MgHg2 [I4/mmm] by r2SCAN → net spin moment 0.00 μB per atom
K3Cu3P2 [R-3m], temperature: 300, doping: 20 by r2SCAN → electron conductivity effective mass m*c (n = 10²⁰ cm⁻³, T = 300 K) 0.47 mₑ, complexity factor (n-type, 10²⁰ carriers/cm³, 300 K) 4.4, doping-optimised n-type power factor along the most favourable axis at 300 K for a 10 fs scattering time 15.9 μW/(cm K²), p-type conductivity mass at 300 K and a doping level of 10²⁰ cm⁻³ 1.37 mₑ, p-type Fermi surface complexity factor Nv*K* at 10²⁰ cm⁻³ and 300 K 2.9, peak thermoelectric power factor (PF) for holes along the most favourable axis at 300 K with a constant relaxation time of 10 fs 23.8 μW/(cm K²)
NaAuS [Cmcm], element: Na by r2SCAN+rVV10, harmonic → square root of the one-axis MSD of sodium atoms at 298 K from vdW-corrected r²SCAN 0.201 Å
Li4AgH3 [I4mm] by r2SCAN → optical transmission window width above the lowest-energy plasmon 0.28 eV, hyperbolic bandwidth 1.23 eV, metric chroma (C*) 30, CIELAB lightness 47, red–green coordinate a* 28, b* value -11
Ca2BCF3 [Cmce], start: r²SCAN by GW (G0W0@r2SCAN) → theoretical band gap 2.07 eV
BaAu2Sc2O5 [P4/mmm] by r2SCAN → heat of formation -2.51 eV/atom
cuprite Cu2O by Boltzmann equation in r2SCAN → Tr(κL)/3 (r2SCAN, T = 300 K) 3.84 W m⁻¹ K⁻¹ [measured: thermal conductivity 0.0558 W/(cm K) (299.6 K, 99.96% pure, large single crystal)]
Li4IrH3 [P-6m2] by r2SCAN → decomposition energy ΔEd (compound minus competing phases) 30 meV atom⁻¹, N(EF) 0.16 per eV per atom
ScCuSn [P63mc] by r2SCAN+rVV10 → Sc quadrupolar asymmetry parameter ηQ 0.00, ⁴⁵Sc quadrupolar coupling constant CQ 4.86 MHz
NaGaI3Br [P21/c] by r2SCAN+rVV10 → pressure derivative of the average refractive index (dn/dP) 85.24 10⁻³ per GPa, highest photoelastic stress coefficient 49.78 per TPa, maximum acousto-optical figure of merit n⁶p²/(ρv³) for longitudinal sound waves 232.7 10⁻¹⁵ s³/kg, max. Brillouin FOM (n⁷p²/ρv) 978.6 10⁻⁹ m² s/kg
Rb3ReNCl5 [P1] by rev-vdW-DF2 → heat of formation -1.43 eV/atom
Ba4BeO3Te2 [P63/mmc] by HSE06 → theoretical band gap 3.18 eV